{"formula": "Ru2MnSe5", "sg": "Pca2_1", "xc": "r2SCAN+rVV10", "ΔE_f [eV per atom]": -0.59}
{"formula": "ZnCr2C", "sg": "P6_3/mmc", "xc": "r²SCAN", "volumetric mass density [g/cm3]": 6.67, "formation energy with respect to competing phases [meV/atom]": 73, "E_coh [eV per atom]": 3.99, "electronic DOS g(E_F) [per eV per atom]": 0.51}